Simulation summary

* SrCa₂O₃ (Immm, #71): MACE-MPA-0+D3(BJ) (machine-learned potential) (remark: without LO-TO splitting) maximum zone-center phonon frequency (no LO-TO splitting) 524 cm^-1
* Hg3MgSeTe3 (Pmm2): DFT (PBEsol) (remark: without LO-TO splitting) maximum zone-center phonon frequency (no LO-TO splitting) 250 cm^-1
* Ga5P3AsSb (R3m): DFT (PBEsol) (remark: without LO-TO splitting) maximum zone-center phonon frequency (no LO-TO splitting) 364 cm^-1
* Ti₂ZnN (R3̄m, #166): DFT (PBEsol) (remark: without LO-TO splitting) maximum zone-center phonon frequency (no LO-TO splitting) 626 cm^-1
* ordered Hf₀.₅Ti₀.₅Ag (P4mm, #99): HSE06 hybrid DFT (remark: without LO-TO splitting) maximum zone-center phonon frequency (no LO-TO splitting) 254 cm^-1
* Mg₂HgO₃ (I4/mmm, #139): DFT (PBEsol) (remark: without LO-TO splitting) maximum zone-center phonon frequency (no LO-TO splitting) 537 cm^-1
* La₂NiZn (Amm2, #38), at 1.5 GPa: DFT (PBEsol) (remark: without LO-TO splitting) maximum zone-center phonon frequency (no LO-TO splitting) 189 cm^-1
* Mg₃Cu₂In (P4/mmm, #123): HSE06 hybrid DFT (remark: doubtful: this method may have relaxed the cell to another structure than the given one; without LO-TO splitting) maximum zone-center phonon frequency (no LO-TO splitting) 258 cm^-1